Computed values

zirconium monotelluride (ZrTe) (P4/nmm, no. 129) (+1.2% biaxial strain in the (001) plane) was studied in LDA, where its calculated bandgap equals 0.00 eV. Ga2SbBi (I-42d, no. 122) was studied in r²SCAN+D4, where its density of electronic states g(E) within roughly 0.4 eV on either side of the Fermi level equals 0.043 states/eV per atom. Within PBEsol, MgZr2Rh (P4mm, no. 99) (at 6 GPa) (remark: without LO-TO splitting) is found to have a highest Γ-point phonon frequency of 311 cm-1. WMoRu2 (Pmmm) was studied in LDA, where its lowest optical phonon frequency at Γ (imaginary shown as negative) equals 95.05 cm-1. Sr4HfPbO8 (P2/m, no. 10) was studied in MACE-MPA-0 (machine-learned potential), where its atomic volume equals 15.6 Å3/atom. Within HSE06, CdIrF6 (R-3) is found to have an atomic volume of 15.2 Å3/atom. ScNiF6 (R-3, no. 148) was studied in r2SCAN, where its calculated bandgap equals 0.93 eV. Within r²SCAN+D3(BJ)-ATM, MgHf4InC2 (P-6m2, no. 187) is found to have an atomic volume of 17.8 Å3/atom. Within r2SCAN, CsRbMg3SiAs4 (P2, no. 3) (+1.5% shear strain between [010] and [100]) is found to have a mean nearest-neighbor separation of 2.753 Å, a shortest Mg nearest-neighbour distance of 2.606 Å and a distance from Mg to its farthest first-shell neighbor of 3.061 Å. Ti3SnC (Pm-3m, no. 221) was studied in SG4 (remark: without LO-TO splitting), where its highest Γ-point phonon frequency equals 641 cm-1. Ba2Sn3O8 (C2/m, no. 12) was studied in PBEsol, where its transverse sound velocity v_t of the polycrystalline aggregate equals 2.439 km s⁻¹ and its Debye temperature derived from elastic moduli equals 323.2 K. Within PET-MAD-S 1.6 (machine-learned potential), Mg4SSe2Te (P-4m2) is found to have an elastic constant C44 of 25.48 GPa, a Hill-averaged Poisson ratio of 0.329, an isotropic aggregate V_P of 4.705 km s⁻¹, a transverse sound velocity v_t of the polycrystalline aggregate of 2.376 km s⁻¹ and a Debye temperature derived from elastic moduli of 264.2 K.